Calculated properties

bare Mo(110), surface Mo atom (bonded to 10 Mo, and to Si of the adsorbate; level with the adsorbate-free surface's top heavy atom; one of 2 alike) beside reacted Si(nPr)Cl3 (split into C3H7Si (on Mo) and 3 × Cl (on Mo)), coverage 0.89 per nm² / r2SCAN on r2SCAN+rVV10 geometries (remark: other products may be lower) / Bader charge of Mo (ground state) 0.00 e / Bader charge of Mo (with the core hole, counting its charge) -0.48 e